Simulation summary

- Hf<sub>2</sub>Zr<sub>3</sub>Se<sub>4</sub>Te<sub>6</sub> (Cm, no. 8), two-dimensional crystal, 1 layer: r²SCAN+D3(BJ) mean nearest-neighbor separation 2.760 Å, thickness excluding van der Waals radii 3.890 Å, length of lattice vector a 3.902 Å, unit-cell parameter b 33.83 Å
- Co<sub>4</sub>Ni<sub>3</sub> (Immm, no. 71), (110) surface plane, 8.0 Å film: PBEsol mean nearest-neighbor separation 2.387 Å, film thickness measured between the outermost atomic centers 5.953 Å, minimum distance between any two atoms 2.360 Å
- HfZr<sub>2</sub>Ru<sub>3</sub> (P-3m1, no. 164), (10-10) surface plane, 7.9 Å film: r2SCAN mean nearest-neighbor separation 2.651 Å, film thickness measured between the outermost atomic centers 6.436 Å, minimum distance between any two atoms 2.595 Å
- HgGa2Po4 (I-42m), (101) surface, 5.5 Å film: r2SCAN mean nearest-neighbor separation 2.673 Å, film thickness measured between the outermost atomic centers 4.697 Å, minimum distance between any two atoms 2.589 Å
- Au3Cu (Pm-3m), (311) surface, 4.8 Å film: PBEsol mean nearest-neighbor separation 2.580 Å, film thickness measured between the outermost atomic centers 3.428 Å, minimum distance between any two atoms 2.504 Å
- Hf4VC5 (I4/mmm), (001) surface, 11.2 Å film: r2SCAN mean nearest-neighbor separation 2.202 Å, film thickness measured between the outermost atomic centers 9.029 Å, minimum distance between any two atoms 2.156 Å
- HgZn<sub>2</sub>O<sub>3</sub> (Fdd2, no. 43), (010) surface plane, 5.1 Å film: r2SCAN mean nearest-neighbor separation 1.883 Å, film thickness measured between the outermost atomic centers 3.689 Å, minimum distance between any two atoms 1.840 Å
- V<sub>4</sub>Al<sub>3</sub> (I4/mmm, no. 139), (100) surface plane, 6.2 Å film: r2SCAN mean nearest-neighbor separation 2.491 Å, film thickness measured between the outermost atomic centers 4.889 Å, minimum distance between any two atoms 2.369 Å
- MgAu4CuAl2 (R-3m), (10-10) surface, 5.1 Å film: r2SCAN mean nearest-neighbor separation 2.566 Å, film thickness measured between the outermost atomic centers 3.877 Å, minimum distance between any two atoms 2.482 Å
- WMoGe<sub>2</sub>, (11-20)-oriented film, about 10 Å thick, with Si for the outermost Ge: PBEsol mean nearest-neighbor separation 2.484 Å, thickness excluding van der Waals radii 7.715 Å, nearest-neighbor distance between a substituted site and the rest of the film 2.408 Å
- In<sub>4</sub>GaP<sub>4</sub>As (I-4m2, no. 119), (100) surface plane, 8.2 Å film: PBEsol mean nearest-neighbor separation 2.483 Å, film thickness measured between the outermost atomic centers 6.959 Å, minimum distance between any two atoms 2.336 Å
- Ti<sub>3</sub>MoC<sub>4</sub> (C2/m, no. 12), (010) surface plane, 7.6 Å film: r2SCAN mean nearest-neighbor separation 2.068 Å, film thickness measured between the outermost atomic centers 6.204 Å, minimum distance between any two atoms 1.993 Å